DFT results

Calculations on a Bi_Ta center (next to 4 Ta and 12 V) in trigonal HfTa3V8 (space group #156) (doped with 11.1% bismuth) with HISS yield a density of states within about 0.4 eV of the Fermi level of 0.628 states/eV per atom.
Calculations on a Va_Sc^0 center in tetragonal Ag4HfSc (space group #123) (24-atom supercell) with rMS-RPBEl yield a density of states within about 0.4 eV of the Fermi level of 0.510 states/eV per atom.
With r2SCAN, we obtain for tetragonal BiCuSr (space group #129) a density of states within about 0.4 eV of the Fermi level of 0.123 states/eV per atom.
Calculations on a Va_Cu^0 center in trigonal AuCu2Mg3Y3 (space group #157) (27-atom supercell) with r2SCAN yield a density of states within about 0.4 eV of the Fermi level of 0.775 states/eV per atom.
With r2SCAN, we obtain for tetragonal Bi4PdRh (space group #123) a density of states within about 0.4 eV of the Fermi level of 0.507 states/eV per atom, a shear modulus (Hill average) of 23.84 GPa, a Young's modulus (Hill average) of 65.51 GPa, an elastic constant C11 of 118.3 GPa, an elastic constant C12 of 80.81 GPa and an elastic constant C13 of 62.17 GPa.
Calculations on tetragonal Cu2TiW5 (space group #115) with r2SCAN yield a density of states within about 0.4 eV of the Fermi level of 0.969 states/eV per atom.
Calculations on trigonal MoS4Zr (space group #164) with MS1 yield a density of states within about 0.4 eV of the Fermi level of 0.223 states/eV per atom.
With r2SCAN, we obtain for a S_As center in B8 aluminium arsenide (doped with 16.7% sulfur) a density of states within about 0.4 eV of the Fermi level of 0.150 states/eV per atom.